## silicon diselenide in I4̄2d, No. 122
HSE06 results
calculated Eg: 3.40 eV
experiment: SiSe2 (phase not stated): band gap = 2.4 eV

## Al₃Hf₂TiW in P6mm, No. 183
r²SCAN, Reuss's bound at 300 K results
bulk modulus in the Reuss approximation at T = 300 K from the r2SCAN meta-GGA: 142.2 GPa

## AlGaO₆Te in P4₂nm, No. 102
HSE06 results
atomic volume: 9.9 Å^3/atom

## HgSrZn₄ in P6̄m2, No. 187, (101̄1) surface plane
r²SCAN results
surface energy per unit area: 0.85 J/m^2